Computed values

Q: What does LAK with a full core hole on r2SCAN geometries give for an O atom (of a hydroxyl; neighbours In at 2.13 Å (which has 6 O), In at 2.29 Å (6 O), In at 2.31 Å (5 O); H at 0.989 Å; 0.99 Å from the defect) at interstitial H (charge +1; as a hydroxyl; nearest metals In at 2.3 Å, In at 2.6 Å, In at 2.7 Å, In at 2.7 Å and Ga at 3.0 Å) in a-In-Ga-O (cation ratio In:Ga = 2:1) (broadened by 1 eV, energy scale aligned to the experimental peak of ZnO) (remark: such values missed their lab check; a learned potential made the glass)?
A: The onset of the O K-edge absorption (where the cross-section reaches 0.25 Mb) is 533.39 eV, the centroid of the O K-edge absorption (over 528 to 548 eV) is 539.68 eV, the peak energy of the O K-edge absorption (1st of 3 peaks) is 536.5 eV, the peak energy of the O K-edge absorption (2nd of 3 peaks) is 539.9 eV and the peak energy of the O K-edge absorption (3rd of 3 peaks) is 546.2 eV.

Task: estimate the ωB97M-V/SMD//B3LYP-D4 result for the second transition state in the aqueous cleavage of the Hf-N bond of HfF₃-NH₂ (a cluster model of the oxidised surface of a nitride of Hf) by HF (3 further explicit waters, etchant at 1 mol/L, a path on which the metal first binds the new group; at this point: Hf-N breaks).
Answer: Hf-N Wiberg bond order (bond to the leaving group) 0.12, intrinsic atomic orbital charge on the central Hf 1.88 e and intrinsic atomic orbital charge on the leaving N -0.85 e

Q: What does HSE06 give for an Al vacancy near the SiO₂/polar-Al₀.₂₅Ga₀.₇₅N interfaces (interface 1, metal-polar (0001) surface of Al₀.₂₅Ga₀.₇₅N adjoining SiO₂: site 3.1 Å within Al₀.₂₅Ga₀.₇₅N, bonded to 4 N) (remark: one site in one model; the defect moves or rebonds away from this site)?
A: The net spin moment (charge state +4) is 1 μB, the shortest distance across the vacancy, N-N (charge state +4) is 1.26 Å and the largest Hirshfeld spin of one atom, on N (charge state +4) is 0.81 μB.

Task: estimate the HSE06 result for Os substituting for Ti in tetragonal SrTiO₃ (space group #140) (total magnetic moment 1 μB for q = -1 and 0 μB for q = -2) (remark: the carrier changes its orbital on the way; depends on the cell's size; may include a distortion of the host itself; such barriers missed their lab check, and real ones can be far lower).
Answer: classical capture barrier from the configuration-coordinate curves (electron capture at charge -1) 0.03 eV and Marcus capture barrier (electron capture at charge -1) 0.03 eV

Q: What does PBEsol ΔSCF on r2SCAN+rVV10 geometries give for a surface Ti atom (bonded to H and 5 O; 1.0 Å below the adsorbate-free surface's top heavy atom) beside the adsorbed product of the step H2 → H* + H* (H2 dissociates at a bond to H) on bare rutile TiO2(110) (coverage 0.87 per nm²) (remark: the product may have lower forms; less sure, as electrons probably drifted into a level that the hole pulls down; less sure for a transition metal in a compound)?
A: The core-level Ti 2p3/2 binding-energy shift (relative to the substrate's own line) is -0.24 eV.

Task: estimate the rev-vdW-DF2 result for an ordered monolayer of the amine C12H27N (R-NH2 → RNH2*, R = dodecyl) on bare WC(0001), ending in W (5.47 molecules/nm², 2 per cell) (remark: this kind of calculation missed its lab check; such changes were mostly too negative).
Answer: change in work function on coating -3.05 eV

Task: estimate the r2SCAN on HSE06 geometries result for a complex of Zn substituting for Al and Ge substituting for Al in sapphire (Al₂O₃) (charge -1, spin 1/2, about C3 symmetry, nucleus: Zn with 6 O at 1.93 to 2.22 Å, part of the defect, 2.8 Å from the atom with the most spin) (remark: this charge is never the stable one).
Answer: quadrupole coupling eQVzz/h of ⁶⁷Zn 20.6 MHz and net spin on the atom (in its Voronoi cell) -0.001 electrons

Q: What does BEEF-vdW on rev-vdW-DF2 geometries give for an ordered monolayer of the alcohol C8H18O (R-OH → RO* + ½ H2, R = octyl) on clean RuAl(110) (3.99 molecules/nm², 1 per cell) (remark: this kind of calculation missed its lab check; r2SCAN+rVV10's magnetism here may be an artefact; such changes were mostly too negative)?
A: The change in work function on coating is -1.86 eV.

Q: What does HSE06 on r2SCAN geometries give for an O atom (bonded to 3 In and 1 Ga; 3.90 Å from the defect) at interstitial H (charge -1; as a hydroxyl; nearest metals Ga at 2.4 Å, In at 2.5 Å, Ga at 2.7 Å, Zn at 2.7 Å and In at 2.7 Å) in amorphous In-Ga-Zn oxide (In:Ga:Zn = 2:1:1) (remark: such values missed their lab check; a learned potential made the glass; metals trap two of the electrons, and in HSE06 such forms are almost never as stable as charge +1; includes a lasting rearrangement of the glass)?
A: The quadrupole coupling C_Q of ¹⁷O is 1.54 MHz.

Q: What does binary-encounter-Bethe (BEB) theory on G0W0 levels//ωB97X-D3(BJ) give for gaseous MoCl5(NH2) (name: amidopentachloromolybdenum) (remark: not checked against measurements)?
A: The total electron-impact ionization cross section at 100 eV is 24.3 Å², the total electron-impact ionization cross section at 200 eV is 18.9 Å², the total electron-impact ionization cross section at 500 eV is 10.9 Å² and the total electron-impact ionization cross section at 1000 eV is 6.53 Å².

Q: What does DD-r2SCAN give for F on O's site next to Ge on Y's site in cubic Y2O3 (space group Ia-3) (in its lowest form at each charge) (remark: not checked against measurements)?
A: The relaxation volume (charge -1, Fermi level at the valence band top) is 7.1 Å³ and the relaxation volume (charge -1, Fermi level at the conduction band bottom) is 2.5 Å³.

Task: estimate the transition-state theory on r2SCAN+rVV10 result for isolated Pb_ad on Cl:Si(100)-(2×1) (one Si–Cl bond per dimer atom) (remark: this method missed its lab check on barriers; the adatom is metastable, as it's lower once it enters or rearranges the surface; may depend on the cell and k-mesh).
Answer: rate per path of hopping in the easiest direction (25 °C) 0.0019 s⁻¹, rate per path of hopping in the easiest direction (100 °C) 1.7 s⁻¹, rate per path of hopping in the easiest direction (250 °C) 4100 s⁻¹ and rate per path of hopping in the easiest direction (400 °C) 300000 s⁻¹

Q: What does HSE06 give for interstitial O near the interface of amorphous HfO2 on amorphous SiO2 (6.0 Å into the amorphous HfO2 from interface 1, bonded to 2 O at charge +2, bonded to 3 Hf at charge -2) (remark: one site in one model; this method missed its lab check; includes rebonding)?
A: The vertical level above valence band of amorphous HfO2 (charge +1 to 0) is 3.29 eV, the relaxation energy after the vertical transition (charge +1 to 0) is 1.87 eV, the vertical level above valence band of amorphous HfO2 (charge 0 to +1) is -0.10 eV, the relaxation energy after the vertical transition (charge 0 to +1) is 1.51 eV and the mass-weighted displacement ΔQ between the charge states (+1/0) is 6.1 amu^½ Å.

Task: estimate the optB86b-vdW on r2SCAN geometries result for Cd on Hf's site in Hf (space group P63/mmc) (remark: not checked against measurements).
Answer: solution energy (against bulk Cd) 0.09 eV

Q: What does rev-vdW-DF2 give for the band of the skeletal bend at C bonded to three C and Pt (mixed with the Pt-C stretch of CH bonded to two C, Ir and Pt; the lower in wavenumber of 2 such; one mode per cell) at the reacting site after the step Pt(MeCp)Me3 → C9H15Pt* + H* (Pt(MeCp)Me3 dissociates at a C-H bond of the ring's methyl) on Ir(111), with a quarter layer of O in fcc hollows (2×2) (1.0 nm² supercell) (remark: such values missed their lab check in r2SCAN+rVV10; the product may have lower forms)?
A: The harmonic wavenumber is 363 cm-1.

Q: What does HSE06 on r2SCAN geometries give for an O atom (bonded to 3 Ga; 2.82 Å from the defect) at an O vacancy holding one H (charge -1; as H on metal; the missing O was bonded to 3 Ga; nearest metals Ga at 2.0 Å, Ga at 2.0 Å, Ga at 2.6 Å, In at 3.2 Å and Ga at 3.3 Å) in amorphous In-Ga oxide (In:Ga = 1:2) (remark: such values missed their lab check; a learned potential made the glass; metals trap two of the electrons, and in HSE06 such forms are almost never as stable as charge +1)?
A: The quadrupole coupling C_Q of ¹⁷O is 4.50 MHz.

Task: estimate the r2SCAN result for a complex of a C self-interstitial and Mg substituting for Si in 4H-SiC (quasi-cubic Si site, spin moment 0 μB in charge state 0 and 1 μB in charge state -1) (remark: such values missed their lab check).
Answer: emission width at 0 K (hole capture at charge -1) 0.34 eV

Q: What does r2SCAN give for a Ga atom (bonded to 4 O; 3.88 Å from the defect) at an O vacancy holding two H (charge 0; as two H on metals; the missing O was bonded to 3 In and 1 Ga; nearest metals Ga at 1.9 Å, In at 2.3 Å, In at 2.4 Å, In at 2.8 Å and Zn at 3.3 Å) in a-InGaZnO₄ at a low density of 5.53 g/cm³ (remark: such values missed their lab check; a learned potential made the glass; includes a lasting rearrangement of the glass)?
A: The quadrupole coupling C_Q of ⁷¹Ga is 21.0 MHz and the field-gradient asymmetry η is 0.75.

Task: estimate the ωB97M-V/SMD//B3LYP-D4 with 12 explicit outer waters and a learned potential's vibrations result for the aqueous conversion of [Co(C3H4N2)(OH)(H2O)4]²⁺ (octahedral, singlet, ligand bound by 1 ring N, protonated at ring N) to [Co(C3H3N2)(H2O)5]²⁺ (octahedral, quintet, ligand bound by 1 ring N) (balanced by liquid water; ligand, in any protonation state: imidazole) (remark: not checked against measurements; unsure by about 10 kJ/mol).
Answer: standard Gibbs energy change at 25 °C 16.0 kJ/mol

Task: estimate the r2SCAN on HSE06 geometries result for Sr on Hf's site next to Y on Hf's site in HfZrO4 (space group Pc) (polar orthorhombic phase, Hf and Zr in alternate (001) planes, charge 0, spin 1/2, about C1 symmetry, nucleus: O with 2 Zr at 2.07 to 2.26 Å, 1 Hf at 2.15 Å and 1 O at 2.30 Å, 2.3 Å from the atom with the most spin) (remark: a lower, rearranged state exists).
Answer: quadrupole coupling eQVzz/h of ¹⁷O -3.88 MHz and net spin on the atom (in its Voronoi cell) 0.274 electrons

Q: What does r2SCAN give for the 17 O atoms (those within 4 Å of the defect) at an O vacancy with one H 3.7 Å away (charge -1; as H on metal; the missing O was bonded to 2 In and 1 Ga; the metals nearest to the vacant site are In at 2.0 Å, In at 2.0 Å, In at 3.4 Å, In at 3.4 Å and In at 3.5 Å) in a-In-Ga-O (cation ratio In:Ga = 3:1) (remark: not checked against measurements; a learned potential made the glass; metals trap two of the electrons, and in HSE06 such forms are almost never as stable as charge +1; without the cell's charged background, about 0.2 eV higher per unit of positive charge)?
A: The mean initial-state O 1s binding-energy shift (relative to the same atoms without the defect) is -0.22 eV.

Task: estimate the r2SCAN molecular dynamics result for one impact of a neutral 50 eV Ar atom on hydroxylated monoclinic HfO₂(1̄11) with 2.3 singly coordinated and 2.3 bridging OH per nm², after OH-for-Cl exchange at 3.1 per nm² (θ = 0°, aim point 0.1 Å from the topmost Hf atom, impact parameters 1.87 Å to O at the top and 0.10 Å to Hf at 1.0 Å below the top, T = 0 K, depth positive below the host's topmost atom and negative above) (remark: the pseudopotentials make the closest collision's repulsion too high; one trajectory, not a mean).
Answer: depth of the projectile (at 24.6 fs) -0.34 Å, depth of the projectile (at 33.2 fs) -0.89 Å, depth of the projectile (at 39.6 fs) -1.51 Å, depth of the projectile (at 45.9 fs) -2.12 Å and depth of the projectile (at 52.3 fs) -2.74 Å

Q: What does PBE0-D3(BJ)/SMD//B3LYP-D4 with no outer waters give for the aqueous conversion of [CrF3(H2O)2]⁻ (square pyramidal, quintet) to [CrF3(H2O)]⁻ (square planar, quintet) (reaction balanced with liquid water) (remark: not checked against measurements)?
A: The standard Gibbs energy change at 25 °C is -9.2 kJ/mol.

Q: What does HISS give for a complex of Zn substituting for Ga and Li substituting for Ga in gallium nitride (GaN) (total spin moment of 1 μB in the 0 charge state and 2 μB in the -1 charge state, with a metastable structure in the 0 charge state) (remark: may be a broken-symmetry spin state; this method missed its lab check)?
A: The transition level above valence band (0/-1) is 0.76 eV and the transition level below conduction band (0/-1) is 3.30 eV.